DFT results

ZrO2, B migration by the interstitial mechanism, monoclinic, charge +3 by RPA+ on HSE06's orbitals (remark: this method missed its lab check) => migration barrier (along [0 0 1]) 0.61 eV
Cu₂(AsO₄)Cl (100) surface (P2₁/m, monoclinic), terminated by half a plane of Cu over Cl by DFT (r2SCAN) => surface energy 0.46 J/m²
Lu₃B₅O₁₂ (Pmna, orthorhombic), missing B atom (v_{B}), Wyckoff position 8i (0.2, 0.47, 0.85), at the chemical potential limit that most favours the defect by r2SCAN with HSE06 band edges (remark: further charges may be stable) => formation energy with Fermi level at valence band top (charge +3) 3.39 eV, formation energy with Fermi level at valence band top (charge +2) 3.29 eV, formation energy with Fermi level at valence band top (charge +1) 3.82 eV, formation energy with Fermi level at valence band top (charge 0) 5.32 eV, formation energy with Fermi level at valence band top (charge -1) 6.68 eV, formation energy with Fermi level at valence band top (charge -2) 8.75 eV
double perovskite NaCa₂IO₆ (001) surface, terminated by Ca over O, from the bulk band edges by DFT (r2SCAN) => electron affinity 1.11 eV